Computed values

- amorphous In-Ga-Zn oxide (In:Ga:Zn = 1:1:2), O atom (neighbours Zn at 1.84 Å (which has 3 O), Zn at 1.95 Å (4 O), Zn at 2.16 Å (5 O), In at 2.21 Å (6 O)), defect-free, quenched sample 1: LAK ΔSCF on r²SCAN geometries (remark: not checked against measurements; a learned potential made the glass) O 1s XPS binding energy shift vs. the mean over O atoms in the defect-free film -0.40 eV
- oxygen vacancy defect in an amorphous SiO2 capacitor with top and bottom TaN(001) electrodes and 4.0 more oxygen atoms per nm², in the a-SiO2 dielectric, 5.9 Å from the terminating plane of the electrode at interface 1, first shell of 2 Si, density per area 8.0×10¹³ cm⁻²: HSE06 hybrid DFT (remark: one site in one model; in the electrode's N vacancy, the O ends in a void beside the site; not checked against measurements) O scavenging energy with the electrode interior taking up this site's O interstitially (negative = energy gain) 4.98 eV, E_scav(O), this site → pre-existing V_N in the electrode (negative = exothermic) 4.66 eV
- Cu substituting for Ru in amorphous Ru72B28, mean across local environments, one per site: r2SCAN meta-GGA (remark: not checked against measurements; a learned potential made the glass; some hops differ from the host atom's; sites were chosen for an easy hop of the host's atom) binding energy of the solute–V_Ru pair at neighbouring sites (positive = bound) 0.04 eV
- pre-reaction complex of the gas-phase protolysis TaF5 + CH3CH(CH3)OH → Ta(CH3CH(CH3)O)F4 + HF, singlet state: r²SCAN-D4//ωB97X-D3(BJ) (remark: not checked against measurements) 298 K enthalpy referenced to the isolated reactants -111.5 kJ/mol
- monoclinic hafnium oxide, Ni-for-Hf substitution, charge +1, spin 1/2, about C1 symmetry, nucleus: Hf with 7 O at 2.04 to 2.37 Å, 2.37 Å from the atom with the most spin: DD-PBE0 on HSE06 geometries (remark: a lower, rearranged state exists; the ground state is unsure) net unpaired spin inside the atomic Voronoi polyhedron -0.009 electrons
- α-quartz silica in No. 154, S-for-O substitution: r²SCAN with HSE06 band edges (remark: such peaks were too low in GaN) peak emission energy E_em for electron capture at charge +1 (if radiative) 5.04 eV
- gaseous Cu(O2CH)2⁺, cation of: bis(formato)copper: ωB97M-V//ωB97X-D3(BJ) ground-state multiplicity 1
- the aqueous cleavage of the Al-N bond of Al(OH)2(H2O)-NHAl(OH)2(H2O) (a cluster model of AlN) by acid hydrolysis with H3O⁺, 3 further explicit waters, etchant at 1 mol/L, hydrolysis: PBE0-D3(BJ)/SMD//B3LYP-D4 (remark: this method missed its lab check; includes the metal's uptake of water; the metal may hold too few waters; forms with a further bridge, which can be much lower, were left out) complexation free energy at 25 °C (reactant complex minus separated reactants) -27.9 kJ/mol, activation free energy ΔG‡ for breaking the Al-N bond at 25 °C (referenced to infinitely separated reactants) 29.4 kJ/mol, ΔG(separated reactants → product complex) at 25 °C -68.0 kJ/mol
- hydroxylated α-Al2O3(0001), with 5.1 terminal OH and 5.1 bridging OH per nm², etch step *Al + *OH + HF(g) → *Al-F + H2O(g) (HF turning OH into H2O), simulation cell with a 1.37 nm² cross-section parallel to the surface: transition-state theory on HSE06-D3(BJ)//r²SCAN+rVV10 (remark: not checked against measurements; the products lie above the transition state) log10(k/s⁻¹) from the adsorbed state at 25 °C 9.2, log10(k/s⁻¹) from the adsorbed state at 250 °C 10.6, log10(k/s⁻¹) from the adsorbed state at 600 °C 11.3
- clean Cu(111), surface Cu atom (bonded to 9 Cu, and to Cl of the adsorbate; 0.1 Å above the adsorbate-free surface's top heavy atom; one of 3 alike) beside intact adsorbed TaCl5, adsorption density 1.14 nm⁻²: r²SCAN ΔSCF on r²SCAN+rVV10 geometries (remark: its lab check passed, but had no case like this) Cu 2p3/2 core-electron binding energy (CEBE) from E_F on a scale anchored to one measured line 932.69 eV, binding energy offset of the copper 2p3/2 photoemission peak from the substrate's own peak -0.11 eV, initial-state contribution to the substrate-referenced copper 2p3/2 binding-energy shift -0.15 eV, final-state (screening) contribution to the Cu 2p3/2 binding energy shift from the substrate line 0.04 eV
- W5 cluster on Al(111): r²SCAN+rVV10 (remark: this method missed its lab check; reactions weren't searched for, so a lower one may exist) ΔE (surface-bond-breaking vs lowest-energy intact configuration) -4.64 eV
- aqueous cleavage of the Si-O bond of SiF2-O in the ring SiF2O(SiH2O) (a cluster model of strained SiO2) by F⁻, 1 M etchant, 3 more waters treated explicitly, associative channel, distinct from the lowest-lying path found: ωB97M-V/C-PCM//B3LYP-D4 (remark: this method missed its lab check; rough, as a constrained structure stands in for a saddle) overall free-energy barrier ΔG‡ (25 °C, largest climb from the reactants or any earlier minimum) 57.7 kJ/mol
- H-terminated Si0.5Ge0.5(100)-(2×1) (one H per dimer atom), band of the bend of SiH bonded to three Ge (2 modes per cell) at the reacting site before the step Si-H* + SiMe3(NMe2) → Si-SiMe3* + HNMe2, cell covering 1.2 square nanometres: GGA-PBEsol (remark: one random arrangement of the alloy) intensity-weighted band center in the harmonic approximation 573 cm⁻¹
- silicon (Si), pair made of Pt at a substitutional site and N at a substitutional site, charge 0, spin 1/2, about C1 symmetry, nucleus: Si with 1 Pt at 2.34 Å and 3 Si at 2.35 to 2.40 Å, 2.34 Å from the atom with the most spin: PBEsol on HSE06 geometries (remark: this charge is never the stable one) net unpaired spin inside the atomic Voronoi polyhedron 0.061 electrons
- unsupported (001) slab of rutile SnO2 (space group P42/mnm) containing 5 cation layers, unpassivated: r²SCAN+rVV10 (remark: the same calculation in HSE06 missed its lab check; the k-mesh can miss a band edge) IP (bulk VBM, average of both sides) 6.74 eV
- vapor-phase RuH(PF3)3 splitting into neutral RuH(PF3)2 and PF3 fragments: ωB97M-V//ωB97X-D3(BJ) (remark: not checked against measurements) bond strength (BDE, 0 K) 1.61 eV
- amorphous In-Zn mixed oxide with a molar In-to-Zn ratio of 5:1, In atom (bonded to 5 O; 2.93 Å from the defect) at interstitial H (charge -1; as H on metal; nearest metals In at 1.9 Å, In at 2.0 Å, In at 2.7 Å, In at 2.9 Å and In at 3.4 Å): HSE06 on r²SCAN geometries (remark: such values missed their lab check, which had only other elements; a learned potential made the glass; usually not the lowest form at this charge; includes a lasting rearrangement of the glass) ¹¹⁵In quadrupolar coupling constant C_Q 215 MHz
- regular Si-N bond near the interface of Si3N4 on the polar faces of GaN, 1.1 Å into the amorphous Si3N4 from interface 2, the N face, (000-1), of GaN against Si3N4, total charge 0, reaction: Si-N + H2O → Si-OH + H-N: r²SCAN+rVV10 (remark: one path at one site in one model; the bonds that change differ from those named; an end point may not be fully relaxed; may include a change elsewhere in the stack; not checked against measurements) E_IS − E(site⁰) − E(H2O, gas) -0.45 eV
- reaction of TiF4 with HCOOH to form Ti(HCOO)F3 and HF in the gas phase: transition-state theory with Eckart tunneling on CCSD(T)//ωB97X-D3(BJ) (remark: the same calculation in ωB97M-V missed its lab check on rates; its basis overbinds saddles with such heavy atoms, so the barrier is probably too low) decadic logarithm of the reaction rate constant in cm³ per molecule per second at 100 °C in the high-pressure limit -16.8, decadic logarithm of the reaction rate constant in cm³ per molecule per second at 200 °C in the high-pressure limit -16.1, decadic logarithm of the reaction rate constant in cm³ per molecule per second at 300 °C in the high-pressure limit -15.6, decadic logarithm of the reaction rate constant in cm³ per molecule per second at 400 °C in the high-pressure limit -15.3
- a-InGaZnO4 obtained at a quenching rate of 270 K ps⁻¹, O atom (neighbours Ga at 1.92 Å (which has 6 O), In at 2.05 Å (5 O), Zn at 2.10 Å (5 O), In at 2.34 Å (5 O); 3.54 Å from the defect) at an O vacancy (charge +1; the missing O was bonded to 3 In and 1 Ga; nearest metals In at 2.1 Å, In at 2.3 Å, Ga at 2.7 Å, In at 2.8 Å and In at 3.6 Å): LAK on r²SCAN geometries (remark: not checked against measurements; a learned potential made the glass; it may ionize in a larger cell; this form is never the stable one in HSE06) isotropic component of the ¹⁷O hyperfine tensor -48.1 MHz, smallest-magnitude ¹⁷O A-tensor principal component -40.3 MHz, ¹⁷O hyperfine coupling A_yy (intermediate-magnitude principal value) -40.7 MHz, principal value of A(¹⁷O) with the largest magnitude -63.4 MHz
- iPrOH adsorbed on bare AlN(10-10), coverage 1.08 per nm², reacted: split into C3H7O (on Al) and H (on N), 1 O-H bond opened: ωB97M-V//r²SCAN+rVV10 (remark: not checked against measurements; other products may be lower) adsorption energy of the reacted state relative to the gas-phase molecule (negative if exothermic) -3.34 eV
- the reaction BHCl* → BCl* + H* on Ru(0001): rev-vdW-DF2 (remark: not checked against measurements) energy of reaction with all species adsorbed separately -0.24 eV
- AlN (wurtzite), Zn content 6.25% and Mo content 2.08% of cation sites, stress-free, one Al44Zn3MoN48 SQS, homogeneous ferroelectric reversal along the path through the layered-hexagonal nonpolar reference: DFT-LDA (remark: not checked against measurements) energy barrier for polarization reversal 174.9 meV per formula unit, ΔE between final and initial polarization states, E_final − E_initial, with dopants kept on their original sites -5.1 meV per formula unit, ½ΔP on switching, c-axis component 134.3 μC/cm²
- MoSi2 in I4/mmm, Pt migration by the vacancy mechanism, on Si's site, paired with a vacancy of Si: r2SCAN meta-GGA (remark: this method missed its lab check; may not be converged with the cell's size; an upper bound) diffusion activation energy at constant vacancy concentration 0.64 eV